| formula | symmetry | case | functional | remark | result |
|---|---|---|---|---|---|
| WF₂ on the (110) surface of tungsten | - | - | rev-vdW-DF2 | - | shortest tungsten-tungsten bond from adsorbate to surface 2.52 angstrom; shortest F–W bond length between adsorbate and surface 2.33 angstrom; d_W–F of the adsorbed species 1.96 angstrom |
| diamond-cubic germanium | Fd-3m, cubic | gold interstitial defect, Δμi = 0 for all elements, relative to the elemental phases | HSE06 | an unsure finite-size correction; a lower state may be missing; not checked against measurements | midgap formation energy 2.73 eV; energetically most favorable charge state, Fermi level halfway between VBM and CBM 1 e; formation energy E_f of the defect with charge +1 for a Fermi level at the top of the valence band 2.35 eV |
| aqueous cleavage of the Si-O bond of SiF2-O in the ring SiF2O(SiH2O) (a cluster model of strained SiO2) by acid hydrolysis with H3O⁺ | - | 3 extra explicit H2O, [etchant] = 1 M, associative pathway | LC-ωPBE-D3(BJ)/SMD//B3LYP-D4 | this method missed its lab check; the change with temperature is unreliable; rough, as its top isn't a saddle; probably too high, as the hydronium must stay beside the bond | log10(k_Eyring/s⁻¹) per bond at 80 °C with 1 mol/L etchant 5.8; log10(k_Eyring/s⁻¹) per bond at 160 °C with 1 mol/L etchant 5.5 |
| rocksalt tin antimonide | - | geometry optimized at the r²SCAN level | HSE06 + Boltzmann transport with a constant relaxation time | the same calculation in r2SCAN missed its lab check on Hall coefficients for a constant mean free path; without dispersion, so weakly bound layers or chains may lie too far apart | normal Hall coefficient at 295 K (low field, negative for n-type conduction) -1.81 ×10⁻¹⁰ m³/C |
| freestanding (001)-oriented tetragonal ZrO₂ (P42/nmc) thin film with a thickness of 6 cation layers | - | Miller indices referred to a 3.6 × 3.6 × 5.2 Å cell, 2 HCl adsorbed per 26 Å² surface cell on each side | one-shot HSE06 on r2SCAN+rVV10 orbitals and geometries | this method missed its lab check; sensitive to the arrangement of H; the k-mesh can miss a band edge | average bulk-referenced IP of the two surfaces 9.95 eV |
| CuAu-type In₀.₅Ga₀.₅As | - | indium–arsenic divacancy, In and Ga in alternate (001) planes (the real alloy is mostly random), charge 0, atom: As with 2 Ga at 2.44 to 2.46 Å and 1 In at 2.60 Å, 2.2 Å from the defect | HSE06 ΔSCF on r2SCAN geometries | such values missed their lab check; one k-point can split like atoms by about 0.3 eV | ΔEB(As 3d) relative to the perfect crystal -0.63 eV |
| gas-phase dissociation TaPhF4⁺ → TaPhF3 + F⁺ | - | - | ωB97M-V//ωB97X-D3(BJ) | not checked against measurements | 0 K dissociation energy 14.29 eV |
| the aqueous cleavage of the Si-O bond of Si(CH3)(OCH3)(CH2OC(O)(C(CH3)(=CH2)))-OCH3 by OH⁻ | - | 3 further explicit waters, etchant at 1 mol/L, associative path | r2SCAN-D4/SMD//B3LYP-D4 | this method missed its lab check | largest free energy barrier at 25 °C measured from the reactants or any preceding minimum 54.0 kJ mol⁻¹; log10(k_Eyring/s⁻¹) per bond at 25 °C with 1 mol/L etchant 3.3 |
| a-InGaZnO (In:Ga:Zn = 1:1:2) | - | O atom (neighbours Ga at 1.87 Å (which has 4 O), Zn at 1.94 Å (4 O), In at 2.07 Å (3 O); 3.43 Å from the defect) at an O vacancy (charge +1; the missing O was bonded to 1 In, 1 Ga and 2 Zn; nearest metals In at 1.6 Å, Zn at 2.3 Å, Zn at 2.5 Å, Ga at 2.7 Å and Zn at 3.5 Å) | LAK on r2SCAN geometries | not checked against measurements; a learned potential made the glass; this form is never the stable one in HSE06 | isotropic hyperfine interaction constant of the ¹⁷O nucleus -28.8 MHz; ¹⁷O hyperfine coupling Axx (smallest-magnitude principal value) -17.3 MHz; ¹⁷O hyperfine principal value (intermediate in magnitude) -17.5 MHz; largest-magnitude ¹⁷O A-tensor principal component -51.6 MHz |
| fragmentation of surface-bound CHCHCHCHCH into surface-bound CHCHCHCH and CH on the silicon-terminated (10-11) face of MoSi₂ in its hexagonal form | - | - | r2SCAN+rVV10//rev-vdW-DF2 | not checked against measurements | ΔrE for separately adsorbed species -0.23 eV |
| SiMe3(OEt) adsorbed on amorphous SiO2 with 4.1 OH per nm² | - | associative (non-dissociative) adsorption at 0.69 nm⁻² | r2SCAN+rVV10 | one small patch, and a learned potential made the glass; the surface is metastable, as it has a lower form | shortest donor-H-to-acceptor distance in O-H···O hydrogen bonds from the surface 1.72 angstrom; largest Si-O bond length change upon adsorption 0.036 angstrom; largest C-O bond length change upon adsorption 0.021 angstrom |
| hydrogenated amorphous SiCN with 21 atomic percent hydrogen (simulated as Si₄₆N₃₂C₂₆H₂₈) | - | one NH3 molecule, in the transition state at the diffusion bottleneck of one model cell, within a ring of 8 silicon, 3 carbon and 5 nitrogen atoms, centred 1.33 Å from the nearest atom of the undistorted glass, with a closest contact of 1.70 Å between H and H | r2SCAN+rVV10 | the glass is a bond-switching model; bonds of the glass change; for the intact gas, which may also react with the glass; counted from a lower form of the glass; a lower path may be missing | highest harmonic normal-mode frequency of the gas species with the glass network fixed 3630 cm⁻¹; harmonic vibrational frequency of the guest's 2nd highest mode with the glass atoms frozen 3500 cm⁻¹; 3rd highest harmonic vibrational wavenumber of the guest in the rigid glass 3400 cm⁻¹; 4th highest harmonic normal-mode frequency of the gas species with the glass network fixed 1640 cm⁻¹; 5th highest harmonic normal-mode frequency of the gas species with the glass network fixed 1620 cm⁻¹; 6th highest harmonic normal-mode frequency of the gas species with the glass network fixed 1140 cm⁻¹ |
| a-InGaZnO (In:Ga:Zn = 1:2:1) | - | O atom (bonded to 1 In and 2 Ga; 2.83 Å from the defect) at an O vacancy holding one H (charge +1; as H on metal; the missing O was bonded to 1 In, 2 Ga and 1 Zn; nearest metals Ga at 1.8 Å, In at 2.0 Å, Ga at 2.5 Å, Zn at 2.6 Å and Ga at 3.7 Å) | LAK on r2SCAN geometries | such values missed their lab check; a learned potential made the glass | ¹⁷O quadrupole coupling constant (C_Q) 4.54 MHz |
| a polycrystalline CsCl-type RuAl interconnect line with no liner | - | trench twice as deep as wide, 295 K, diffuse walls, grains as long as the conductor is wide | r2SCAN + a Boltzmann-Landauer line model | not checked against measurements; some of the line model's inputs missed their lab checks; the comparison may favor copper; the grain boundaries' resistance may not be converged; a grain boundary is taken without spin, though a magnetic state lies lower; another form of a grain boundary would change it | resistance relative to a 1 nm-lined Cu line at a trench width of 10 nm 2.04; resistance relative to a 1 nm-lined Cu line at a trench width of 20 nm 2.68; resistance relative to a 1 nm-lined Cu line at a trench width of 50 nm 3.30 |
| RuH(PF₂)(PF₃)₂* → RuH(PF₂)(PF₃)* + PF₃* on Ru(0001) | - | - | RPBE//rev-vdW-DF2 | an earlier saddle may be higher | activation energy from the adsorbed reactant 1.00 eV |
| pristine TiN(100) | - | reaction Ru(tmm)(CO)3 → Ru(tmm)(CO)2* + CO* (Ru(tmm)(CO)3 = tricarbonyl(trimethylenemethane)ruthenium) at a full inhibitor layer of butanal (bound by butanal → C4H7O* + ½ H2; 5.6 per nm²), 1.78 nm² supercell, gas pressure 10 Pa | transition-state theory on optB88-vdW//r2SCAN+rVV10 | not checked against measurements; a higher saddle may lie on the way; from a constrained structure, not a true saddle; its electronic state is in doubt; the inhibitors move aside, over an unknown barrier; the product can fall back, so it assumes a further step that takes 1 s; with estimated vibrations | log₁₀ of the net reaction rate per surface site (s⁻¹) at 150 °C, side reactions ignored -23.8; log₁₀ of the net reaction rate per surface site (s⁻¹) at 250 °C, side reactions ignored -20.4; log₁₀ of the net reaction rate per surface site (s⁻¹) at 350 °C, side reactions ignored -19.2 |
| two-atom system of uncharged Al and Mo in free space | - | lowest electronic state found, relative to the separated-atom limit | scalar-relativistic r2SCAN | not checked against measurements | two-body interaction energy at 1.1 Å separation 66.71 eV; two-body interaction energy at 1.2 Å separation 43.28 eV; two-body interaction energy at 1.3 Å separation 27.89 eV; two-body interaction energy at 1.4 Å separation 17.96 eV; two-body interaction energy at 1.5 Å separation 11.49 eV; two-body interaction energy at 1.6 Å separation 7.242 eV |
| Re2Al | I4/mmm | stoichiometric crystal | PBEsol + transition-state theory with r2SCAN vibrations | the same calculation in r2SCAN missed its lab check on diffusion in compounds; the path's top is no true saddle, so the barrier is a little low; a lower path may exist | diffusion activation energy Q of Re in the c direction at 300 °C (net atomic transport, not tracer) 6.45 eV; log10 of the mass-transport (non-tracer) diffusion coefficient of Re along the c axis in cm²/s at 100 °C -86.0; log10 of the mass-transport (non-tracer) diffusion coefficient of Re along the c axis in cm²/s at 300 °C -55.6; log10 of the mass-transport (non-tracer) diffusion coefficient of Re along the c axis in cm²/s at 400 °C -47.2 |
| gaseous Ni(CNMe) | - | name: (methyl isocyanide)nickel | r2SCAN-D4//ωB97X-D3(BJ) | not checked against measurements | adiabatic ionization potential 6.60 eV |
| the reaction AlH3(N(CH3)3)* → AlH2(N(CH3)3)* + H* on Al/Sc-terminated Al3Sc(111) precovered with 6.9 Cl per nm² | - | 1.16 nm² cell | harmonic transition-state theory on r2SCAN+rVV10//rev-vdW-DF2 | the same calculation in rev-vdW-DF2 missed its lab check on clean surfaces' barriers; may be too fast, as any rise to the separated fragments isn't counted | base-10 logarithm of the reaction probability per incident gas molecule at 300 °C, if not blocked by the layer 0.0 |
| aqueous [Sn(C6H4O2)(OH)2]²⁻ | - | seesaw, singlet, ligand bound by 2 phenolic O; ligand, in any protonation state: catecholate | B3LYP-D4/C-PCM with 12 explicit outer waters | - | mean bond length from Sn to the ligand's phenolic O 2.332 Å; average Sn–OH bond length 2.182 angstrom; H-bond count with outer waters (solute as donor) 2; nHB accepted from outer-shell waters 8 |
| aluminum nitride | P6₃mc, hexagonal | ordered alloy formed by replacing 1 out of every 8 Al atoms with Fe, B4 parent lattice, cell formula Al₇FeN₈, cell symmetry P3m1, total charge 0, tensile axis [0001], uniaxial stress conditions | r2SCAN | - | bond distance r_Al–N (bond with the largest elongation, ε_tensile = 12.5%) 2.123 angstrom; bond distance r_Al–N (bond with the largest elongation, ε_tensile = 15%) 2.232 angstrom; bond distance r_Al–N (bond with the largest elongation, ε_tensile = 17.5%) 2.374 angstrom |
| amorphous oxide of In and Zn in the atomic ratio 1:5 | - | In atom (bonded to 5 O; 3.64 Å from the defect) at an O vacancy holding one H (charge +1; as H on metal; the missing O was bonded to 4 Zn; nearest metals Zn at 1.9 Å, Zn at 2.0 Å, Zn at 2.0 Å, Zn at 2.8 Å and Zn at 3.1 Å) | r2SCAN | such values missed their lab check, which had only other elements; a learned potential made the glass | QCC C_Q for In-115 -186 MHz; quadrupole asymmetry parameter η 0.73 |
| elementary step cyclo[C(CH₂CH₃)CHCH(O)CHCHCH]* + O* -> cyclo[C(CHCH₃)CHCH(O)CHCHCH]* + OH* on the Mo(111) surface | - | - | r2SCAN+rVV10//rev-vdW-DF2 | the same calculation in rev-vdW-DF2 missed its lab check | activation energy relative to the separately adsorbed reactants 0.76 eV |
| Cu₂O(100) with 5.6 bridging OH/nm² (model of native copper oxide) | - | reaction Hf(NO3)4 → Hf(NO3)3* + NO3*, lateral cell area: 1.43 nm² | r2SCAN+rVV10 | this method missed its lab check on barriers | activation barrier from the adsorbed state 1.35 eV; transition-state energy relative to the separated reactants -0.55 eV |
| tetragonal (P42/nmc) Hf0.5Zr0.5O2 with Ga on 6.25% of the cation sites, Sc on 6.25% of the cation sites and compensating vacancies on 3.12% of the O sites | - | stress-free, one quasi-random Hf14Zr14Ga2Sc2O62 cell | PBEsol | not checked against measurements | theoretical band-gap energy (counting any defect levels) 3.96 eV |
| substitutional Ti at a top-layer Si site of the Si-terminated TaSi₂(10-12) surface | - | - | RPBE on rescaled rev-vdW-DF2 geometries | the same calculation in rev-vdW-DF2 missed its lab check on pure metals | formation energy of substitutional Ti on the Si site (referenced to the elemental solids) 1.17 eV; energy of the impurity at this site relative to the same kind of site 4.2 Å deep (negative means more stable here) 0.22 eV |
| Cl-Si(100) surface (2×1, 1 Cl on each dimer atom) | - | etch step (*Si)2(*SiCl)SiCl + MeOH(g) → (*Si)2(*SiCl)Si(OCH3) + HCl(g) (MeOH replacing Cl), periodic slab with a lateral area of 1.18 nm² | transition-state theory on rev-vdW-DF2//r2SCAN+rVV10 | r2SCAN+rVV10 missed its lab check on barriers | log10 of the elementary-step rate per free surface site in s⁻¹ from the gas at p = 1 Torr and T = 25 °C -5.6; log10 of the elementary-step rate per free surface site in s⁻¹ from the gas at p = 1 Torr and T = 250 °C -2.8; log10 of the elementary-step rate per free surface site in s⁻¹ from the gas at p = 1 Torr and T = 600 °C -1.1; log₁₀[k(25 °C)/s⁻¹] for reaction from the adsorbed complex 1.6; log₁₀[k(250 °C)/s⁻¹] for reaction from the adsorbed complex 5.3 |
| vacant O site near the junction of GeO₂ with the (001) surface of Ge | - | 1.9 Å into the amorphous GeO2 from interface 1, total charge 0, reaction: Ge-Ge + H2 → Ge-H + H-Ge | RPBE + transition-state theory with a kT/h prefactor | one path at one site in one model; not checked against measurements | log10 of the forward rate constant (s⁻¹) from the ZPE-corrected barrier at 125 °C -11.3; log10 of the forward rate constant (s⁻¹) from the ZPE-corrected barrier at 400 °C -1.2; log10 kr (s⁻¹, ZPE-corrected, T = 125 °C) -2.8; log10 kr (s⁻¹, ZPE-corrected, T = 400 °C) 3.8 |
| one N atom replacing one O atom in amorphous In-Ga-Zn oxide (In:Ga:Zn atomic ratio 1:3:2) | - | threefold O site in the pristine host, with Ga at 1.84 Å, Zn at 1.88 Å and In at 2.22 Å | HSE06 (relaxed in HSE06) | a learned potential made the glass; not checked against measurements, and a related check on crystals missed; one site in one model | reaction energy ΔE for V_O (charge 0) + ½N₂ → filled site (charge -1) with EF at the conduction band minimum (negative if favourable) -0.60 eV; reaction energy ΔE for V_O (charge +2) + ½N₂ → filled site (charge -1) with EF at the conduction band minimum (negative if favourable) -1.53 eV |
| zirconium diarsenide | Pnma, orthorhombic | r²SCAN meta-GGA geometry, axes labelled c, a, b from longest to shortest | HSE06 + Boltzmann transport with a constant mean free path | the same calculation in r2SCAN missed its lab check; the mean Hall coefficient's sign depends on the scattering that is assumed; so anisotropic that a polycrystal's value can lie far from the mean | ordinary Hall coefficient for B ∥ a and ωcτ ≪ 1 at 295 K (RH < 0 for electrons) 62.2 ×10⁻¹⁰ m³/C; ordinary RH (B ∥ b, B → 0, 295 K) -67.6 ×10⁻¹⁰ m³/C; normal Hall coefficient at 295 K in a weak magnetic field parallel to c (negative for n-type conduction) 3.13 ×10⁻¹⁰ m³/C; ordinary Hall coefficient R0 in the weak-field limit at 295 K, averaged over directions (negative for electron-like carriers) -0.747 ×10⁻¹⁰ m³/C |
| bare β-Si3N4(0001) | - | reaction ZnEt2 → ZnEt* + Et* (dissociative adsorption), periodic cell with a 1.50 nm² cross section | r2SCAN+rVV10 | this method missed its lab check on barriers; no saddle was found | activation barrier (from the start of the path) 0.00 eV |